[r²SCAN with a full core hole] amorphous oxide of In and Zn in the atomic ratio 1:5, random O atom, undefected (remark: such values missed their lab check; a learned potential made the glass): centroid of the O K-edge absorption (over 528 to 548 eV, with 1 eV broadening, calibrated to ZnO's measured peak, mean over the 6 sites where it's bonded to 2 In and 2 Zn) = 538.56 eV, centroid of the O K-edge absorption (over 528 to 548 eV, with 1 eV broadening, calibrated to ZnO's measured peak, mean over the 4 sites where it's bonded to 1 In and 2 Zn) = 538.36 eV, centroid of the O K-edge absorption (over 528 to 548 eV, with 1 eV broadening, calibrated to ZnO's measured peak, mean over the 20 sites where it's bonded to 1 In and 3 Zn) = 538.63 eV, centroid of the O K-edge absorption (over 528 to 548 eV, with 1 eV broadening, calibrated to ZnO's measured peak, mean over the 16 sites where it's bonded to 4 Zn) = 538.56 eV
[r²SCAN with a full core hole] amorphous Ga-Zn oxide (Ga:Zn = 1:5), hydroxyl's O at interstitial H (charge +1) (remark: such values missed their lab check; a learned potential made the glass; some sites include a lasting rearrangement of the glass): centroid of the O K-edge absorption (over 528 to 548 eV, with 1 eV broadening, calibrated to ZnO's measured peak, mean over 28 sites) = 539.48 eV, centroid of the O K-edge absorption (over 528 to 548 eV, with 1 eV broadening, calibrated to ZnO's measured peak, lowest of 28 sites) = 539.10 eV, centroid of the O K-edge absorption (over 528 to 548 eV, with 1 eV broadening, calibrated to ZnO's measured peak, highest of 28 sites) = 540.04 eV, scatter (1σ) of the centroid of the O K-edge absorption (over 28 sites) = 0.23 eV, centroid of the O K-edge absorption (over 528 to 548 eV, with 1 eV broadening, calibrated to ZnO's measured peak, mean over the 5 sites where it's bonded to 1 Ga and 2 Zn) = 539.34 eV, centroid of the O K-edge absorption (over 528 to 548 eV, with 1 eV broadening, calibrated to ZnO's measured peak, mean over the 19 sites where it's bonded to 3 Zn) = 539.51 eV
[LAK with a full core hole on r²SCAN geometries] amorphous indium gallium zinc oxide with an atomic ratio of In:Ga:Zn = 3:2:1, O atom (of those within 4 Å) whose 1s level changes most at an O vacancy (charge 0) (remark: such values missed their lab check; a learned potential made the glass; some sites may ionize in a larger cell; some sites aren't minima in HSE06; some sites include a lasting rearrangement of the glass): centroid of the O K-edge absorption (over 528 to 548 eV, with 1 eV broadening, calibrated to ZnO's measured peak, mean over the 3 sites where it's bonded to 3 In) = 538.21 eV, centroid of the O K-edge absorption (over 528 to 548 eV, with 1 eV broadening, calibrated to ZnO's measured peak, mean over the 7 sites where it's bonded to 1 In, 1 Ga and 1 Zn) = 538.50 eV, shift of the onset of the O K-edge absorption (relative to the same atom without the defect, mean over 32 sites) = -0.33 eV, shift of the onset of the O K-edge absorption (relative to the same atom without the defect, lowest of 32 sites) = -1.05 eV, shift of the onset of the O K-edge absorption (relative to the same atom without the defect, highest of 32 sites) = 0.26 eV, scatter (1σ) of the shift of the onset of the O K-edge absorption (over 32 sites) = 0.29 eV